Computed values

crystal, symmetry, system, functional, remark, result
aurostibite (AuSb2), -, "germanium replacing antimony, substituted fraction x = 1/16", PBE, -, lattice parameter a 6.744 angstrom; mean dopant-site bond length (CN = 4) 2.717 angstrom; relative change in mean atomic volume -1.438 %
hexagonal SnMoSe4, P-6m2, -, rev-vdW-DF2, -, lattice parameter a 3.532 angstrom; c 12.72 angstrom
monoclinic GeSi2O6, C2, -, PBE, -, lattice parameter a 8.802 angstrom; b lattice parameter 5.000 angstrom; c 5.586 angstrom; lattice parameter β (conventional cell) 90.67 °
CrMo3C2N2, P-3m1, -, r2SCAN, doubtful, lattice parameter a 2.848 angstrom; c 11.07 angstrom
Cs2AgInBr3Cl3, Fmm2, -, PBEsol, -, lattice parameter a 10.45 angstrom; b lattice parameter 10.87 angstrom; c 10.66 angstrom
TaSi4C5, P3m1, "Ge substituting for Si (site 1 of 4), 1 in 16", r2SCAN, -, lattice parameter a 3.133 angstrom; c 13.16 angstrom; mean dopant-site bond length (CN = 4) 1.967 angstrom; relative change in mean atomic volume 0.723 %
tetragonal NbSF2, P4/mmm, "tantalum replacing niobium, x_Ta = 25%", PBEsol, -, lattice parameter a 4.056 angstrom; c 4.672 angstrom; mean dopant-site bond length (CN = 4) 2.004 angstrom; relative change in mean atomic volume 0.075 %
SiO2, P6322, "Sb substituting for Si, 25% Sb", PBEsol, -, lattice parameter a 5.158 angstrom; c 9.330 angstrom; mean dopant-site bond length (CN = 4) 1.989 angstrom; relative change in mean atomic volume 12.76 %
VMoB4, Pmmm, "Nb substituting for V, 1 in 4", PBEsol, -, lattice parameter a 3.035 angstrom; b lattice parameter 3.137 angstrom; c 5.261 angstrom; mean dopant-site bond length (CN = 12) 2.378 angstrom; relative change in mean atomic volume 2.177 %
Zr2CSn MAX phase, -, "boron replacing carbon, substituted fraction x = 1/8", PBE, -, lattice parameter a 3.392 angstrom; c 14.72 angstrom; mean dopant-site bond length (CN = 6) 2.356 angstrom; relative change in mean atomic volume 0.829 %
rhombohedral Hf8C5, R-3m, -, PBE, -, lattice parameter a 6.571 angstrom; c 16.02 angstrom
monoclinic Ti6C5N, C2/m, -, LDA, -, lattice parameter a 5.199 angstrom; b lattice parameter 9.008 angstrom; c 5.198 angstrom; density 5.227 g/cm^3; mean nearest-neighbour (NN) spacing 2.119 angstrom; lattice parameter β (conventional cell) 109.5 °